Fe₁₅Ni intermetallic (Pm3̄m) by DFT-r2SCAN -> Fe 3d PDOS per atom integrated over occupied states 6.8, barycentre of the filled part of the Fe 3d band referenced to the Fermi energy -2.38 eV, Ni 3d PDOS per atom integrated over occupied states 8.7, barycentre of the filled part of the Ni 3d band referenced to the Fermi energy -2.88 eV
TmBi₂O₄Br (P4/mmm) by DFT-r2SCAN -> shear elastic modulus 43.9 GPa, tensile modulus 111 GPa, Poisson's coefficient ν 0.26, volumetric mass density 8.87 g/cm3, bulk modulus of elasticity 68.7 GPa, universal elastic anisotropy (AU) 1.5
Mg3HfPt4 (Pmma) by DFT-r2SCAN -> Mg–Pt nearest-neighbor distance 2.72 Å, Hf–Pt nearest-neighbor distance 2.79 Å
Zr₃Pd₄Sb₄ (zirconium palladium antimonide) (Pm) by DFT-r2SCAN -> Pd–Sb nearest-neighbor distance 2.61 Å, Zr–Sb nearest-neighbor distance 2.83 Å
Al(SeH)Se (Pm) by r2SCAN+rVV10 shifted to the HSE06 gap -> direct absorption onset at α = 1 μm⁻¹ 4.04 eV, calculated E_onset − Eg 0.24 eV, direct absorption onset at α = 10 μm⁻¹ 4.47 eV, absorption coefficient at 589 nm from direct transitions 0.00 per μm, ideal solar cell efficiency for a 0.5 μm thick absorber with direct absorption only 0.0 %
Rb₂Hg₂PdI₄ (rubidium mercury palladium iodide) (I4/mmm) by r2SCAN+rVV10 -> Pd–I nearest-neighbor distance 2.69 Å, Hg–Pd nearest-neighbor distance 2.92 Å, Rb–I nearest-neighbor distance 3.74 Å
Tl2V5O13 (I4mm) by DFT-HSE06 -> max abs(m) in V atomic spheres 0.64 μ_B
KLiCdSe₂ (potassium lithium cadmium selenide) (P3m1) by DFT-HSE06 -> calculated Eg^dir 2.10 eV, calculated band gap with SOC 1.96 eV, calculated direct band gap with SOC 1.96 eV
chalcopyrite AgInS₂ by DFT-r2SCAN -> average atomic basin volume of silver from Bader analysis 22.8 Å3, average atomic basin volume of indium from Bader analysis 19.1 Å3, average atomic basin volume of sulfur from Bader analysis 28.3 Å3
Sr2ErMoO6 (P21/c) by DFT-HSE06 (remark: 4f moments left out) -> max abs(m) in Mo atomic spheres 0.52 μ_B
CrMnRh₂ intermetallic (P4/mmm) by DFT-r2SCAN -> bulk modulus B0 172 GPa
Ca₂Rh₄CuAs₃ (calcium rhodium copper arsenide) (P4̄m2) by DFT-r2SCAN -> Fermi-level density of states 0.58 per eV per atom